formula	system	method	remark	decadic logarithm of the uptake rate ratio r(Ru(0001))/r(SiOCH) at 150 °C	decadic logarithm of the uptake rate ratio r(Ru(0001))/r(SiOCH) at 250 °C	decadic logarithm of the uptake rate ratio r(Ru(0001))/r(SiOCH) at 350 °C
bare Ru(0001) versus methylated amorphous SiO2 (a model of SiOCH), with 2.8 Si-CH3 and 1.4 OH per nm²	initial uptake of bis(cyclopentadienyl)ruthenium with no inhibitor, precursor at 10 Pa	transition-state theory on optB88-vdW//r²SCAN+rVV10 (no better than guessing on published processes)	r2SCAN+rVV10 missed its lab check on sticking probabilities; first steps on ideal surfaces, not a film's selectivity; one patch of a glass that a learned potential made; the slab may have a lower form; this approach missed its lab check on selectivity; uptake on Ru(0001) may be too high; uptake on SiOCH may be too low	19.1	15.3	12.9